orthorhombic HfSnO<sub>4</sub> (100) surface [Cmmm], slab thickness = 6.7 Å by r2SCAN => average nearest-neighbour interatomic distance 1.997 Å, z<sub>max</sub> − z<sub>min</sub> of the slab's atomic positions 6.299 Å, shortest interatomic distance 1.947 Å